DFT results

- the gas-phase reaction CoCp(CO)(NMe3) → CoCp(CO) + NMe3: ωB97M-V//PBE0-D3(BJ) (remark: this method missed its lab check; a ground state's spin is unsure) bond dissociation enthalpy at 298 K 62.4 kJ/mol, Gibbs energy of reaction at 298 K and 1 bar 17 kJ/mol, Gibbs energy of reaction at 500 K and 1 bar -15 kJ/mol, Gibbs energy of reaction at 700 K and 1 bar -47 kJ/mol
- the aqueous conversion of [Pb(H2O)6]²⁺ (distorted pentagonal pyramidal, singlet) to [Pb(H2O)4]²⁺ (seesaw, singlet), balanced by liquid water: r2SCAN-D4/SMD//B3LYP-D4 with no outer waters (remark: not checked against measurements) standard Gibbs energy change at 25 °C 0.9 kJ/mol
- a-HfO₂ (6.7 OH/nm²), reaction PhPO3H2 → C6H6O3P* + H* (by O-H scission; PhPO3H2 = phenylphosphonic acid), 1.19 nm² cell: HSE06-D3(BJ)//r2SCAN+rVV10 (remark: not checked against measurements; one patch of a glass that a learned potential made) reaction energy (from the separated reactants to the adsorbed products) -2.70 eV
- gaseous ClF3: PBE0-D3(BJ) shortest Cl-F distance (centre to ligand) 1.595 Å, longest Cl-F distance (centre to ligand) 1.694 Å, intrinsic atomic orbital charge on the central Cl 1.31 e, Bader charge on the central Cl 1.36 e
- bare Mo(110), reaction AlEt3 → AlEt2* + Et* (AlEt3 = triethylaluminium) at a full inhibitor layer of butanethiol (bound by BuSH → C4H9S* + ½ H2; 5.9 per nm²), 1.54 nm² cell, gas at 10 Pa: transition-state theory on optB88-vdW//r2SCAN+rVV10 (remark: not checked against measurements; a higher saddle may lie on the way; an unconfirmed saddle; the inhibitors move aside, over an unknown barrier; with estimated vibrations) log10 of the rate constant of the reaction from the adsorbed state in s⁻¹ (250 °C) -22.5
- W (110), bare, (cyclopentadienyl)tris(dimethylamido)hafnium adsorbed on a full inhibitor layer of diethyl sulfide (bound by Et2S → C2H5S* + C2H5*; 2.7 per nm²), 1.48 nm² cell: transition-state theory on optB88-vdW//r2SCAN+rVV10 (remark: not checked against measurements; with estimated vibrations) Arrhenius activation energy of molecular desorption (250 °C) 0.82 eV, log10 of the rate constant of molecular desorption in s⁻¹ (150 °C) 9.3, log10 of the rate constant of molecular desorption in s⁻¹ (250 °C) 11.2, log10 of the rate constant of molecular desorption in s⁻¹ (350 °C) 12.4
- La + F dissociation channel of the isolated LaF molecule: CCSD(T)//ωB97X-D3(BJ) (remark: not checked against measurements; includes a large, rough spin-orbit shift; spin-contaminated; an atom's spin-orbit lowering may be too small) bond dissociation energy at 0 K 6.61 eV
- α-cristobalite SiO2(101) with 4.9 single silanols per nm², etch step (*O)3SiF + HF(g) + MeOH(g) → (*O)2SiF2 + *OH + CH3OH(g) (HF breaking the Si-O back bond, with MeOH as the proton's relay), 1.63 nm² cell: RPBE//r2SCAN+rVV10 (remark: not checked against measurements) co-adsorption energy of both molecules before reaction (negative if bound) -0.78 eV, reaction energy (from the separated reactants to the separated products) 0.52 eV, reaction energy (from the separated reactants to the separated products, at the best site found) -0.07 eV, reaction energy (from the separated reactants to the adsorbed products, before desorption) 0.43 eV